First-principles data

We ran r2SCAN+rVV10 on layered h-GaN (constrained to planar sheets) (clamped to the wurtzite phase's (0001) plane at 0% biaxial strain) and found that its Ga effective coordination number is 3.0, its average bond length of Ga is 1.836 Å, its N effective coordination number is 3.0 and its average bond length of N is 1.836 Å.

When layered hexagonal GaN (layers constrained to be planar) co-doped with 8.33% Zn on the cation sublattice and 8.33% O on the anion sublattice (stress-free, one quasi-random Ga44Zn4N44O4 cell) is calculated with r2SCAN+rVV10, the Ga effective coordination number is 3.6, the average bond length of Ga is 1.937 Å, the Zn effective coordination number is 3.5, the average bond length of Zn is 1.996 Å, the N effective coordination number is 3.6 and the average bond length of N is 1.940 Å.

We ran r2SCAN+rVV10 on zb-Ga₀.₇₅Sc₀.₂₅N:Gd with Gd on 4.17% of cation sites (stress-free, one quasi-random Ga34Sc12Gd2N48 cell) and found that its Ga effective coordination number is 4.0, its average bond length of Ga is 1.963 Å, its Sc effective coordination number is 4.0, its average bond length of Sc is 2.073 Å, its Gd effective coordination number is 4.0 and its average bond length of Gd is 2.227 Å.

When the polar Pca2₁ phase of ZrO₂ with 3.12 cat.% Ga and 3.12 cat.% Nb (stress-free, one quasi-random Zr30GaNbO64 cell) is calculated with r2SCAN+rVV10, the Ga effective coordination number is 5.4, the average bond length of Ga is 2.016 Å, the Zr effective coordination number is 6.7, the average bond length of Zr is 2.143 Å, the Nb effective coordination number is 6.3 and the average bond length of Nb is 2.038 Å.

We ran r2SCAN+rVV10 on wurtzite GaN with Sc on 8.33% of the cation sites ((0001) film at -3% biaxial strain, one quasi-random Ga44Sc4N48 cell) and found that its Ga effective coordination number is 4.0, its average bond length of Ga is 1.921 Å, its Sc effective coordination number is 4.0, its average bond length of Sc is 2.035 Å, its N effective coordination number is 4.0 and its average bond length of N is 1.928 Å.

When wurtzite GaN co-doped with Be on 8.33% of cation sites and O on 8.33% of anion sites (stress-free, one quasi-random Ga44Be4N44O4 cell) is calculated with r2SCAN+rVV10, the Ga effective coordination number is 4.0, the average bond length of Ga is 1.937 Å, the Be effective coordination number is 3.4, the average bond length of Be is 1.756 Å, the N effective coordination number is 3.9 and the average bond length of N is 1.916 Å.

We ran r2SCAN+rVV10 on zinc- and tantalum-codoped wurtzite GaN, with 8.33% and 4.17% of cation sites occupied, respectively (stress-free, one quasi-random Ga42Zn4Ta2N48 cell) and found that its Ga effective coordination number is 4.0, its average bond length of Ga is 1.945 Å, its Zn effective coordination number is 4.0, its average bond length of Zn is 2.019 Å, its Ta effective coordination number is 3.9 and its average bond length of Ta is 1.943 Å.

We ran r2SCAN+rVV10 on GaN, layered hexagonal, buckling suppressed by constraint, Y dopant on 33.3% of cation sites (clamped to the wurtzite phase's (0001) plane at -1% biaxial strain, one quasi-random Ga32Y16N48 cell) and found that its Ga effective coordination number is 3.2, its average bond length of Ga is 1.878 Å, its Y effective coordination number is 4.1, its average bond length of Y is 2.200 Å, its N effective coordination number is 2.8 and its average bond length of N is 1.924 Å.

When zb-GaN:Dy with Dy on 8.33% of cation sites (stress-free, one quasi-random Ga44Dy4N48 cell) is calculated with r2SCAN+rVV10, the Ga effective coordination number is 4.0, the average bond length of Ga is 1.952 Å, the Dy effective coordination number is 4.0, the average bond length of Dy is 2.201 Å, the N effective coordination number is 3.9 and the average bond length of N is 1.961 Å.

When wurtzite-type Ga₀.₇₅Sc₀.₂₅N with charge-balanced vacancy concentrations of 2.08% on the cation sublattice and 2.08% on the N sublattice (stress-free, one quasi-random Ga35Sc12N47 cell) is calculated with r2SCAN+rVV10, the Ga effective coordination number is 3.9, the average bond length of Ga is 1.950 Å, the Sc effective coordination number is 3.9, the average bond length of Sc is 2.075 Å, the N effective coordination number is 3.8 and the average bond length of N is 1.974 Å.

We ran r2SCAN+rVV10 on monoclinic (P21/c) Hf₀.₅Zr₀.₅O₂ with Al on 3.12% and Ga on 3.12% of cation sites and compensating vacancies on 1.56% of O sites (stress-free, one quasi-random Hf15Zr15AlGaO63 cell) and found that its Ga effective coordination number is 4.8, its average bond length of Ga is 1.965 Å, its O effective coordination number is 3.4 and its average bond length of O is 2.117 Å.

We ran r2SCAN+rVV10 on zb-Ga₀.₇₅Sc₀.₂₅N:La with La on 16.7% of cation sites (stress-free, one quasi-random Ga28Sc12La8N48 cell) and found that its Ga effective coordination number is 4.0, its average bond length of Ga is 1.977 Å, its Sc effective coordination number is 3.9, its average bond length of Sc is 2.083 Å, its La effective coordination number is 3.9 and its average bond length of La is 2.365 Å.